DFT results

MoCl5 adsorbed on a full inhibitor layer of butylsilane (bound by SiH3(nBu) → SiC4H11* + ½ H2; 5.6 per nm²) on clean TiN(100) (simulation cell cross-section 1.78 nm²) was studied in r2SCAN+rVV10, where its shortest distance from the molecule's Mo to an inhibitor's H equals 2.99 Å, its height of the precursor's Mo above the undisturbed layer's top heavy atom equals 3.2 Å and its net Bader charge of the adsorbed molecule equals -0.40 e.

Within r2SCAN+rVV10, MoCl5 adsorbed on a full inhibitor layer of butylphosphonic acid (bound by BuPO3H2 → PC4H10O3* + ½ H2; 5.4 per nm²) on bare Co(0001) (1.47 nm² cell) (remark: the adsorbed precursor is ionized, so this holds only at about one per cell) is found to have a shortest distance from the molecule's Mo to an inhibitor's H of 2.91 Å, a height of the precursor's Mo above the undisturbed layer's top heavy atom of 2.9 Å and a net Bader charge of the adsorbed molecule of -0.47 e.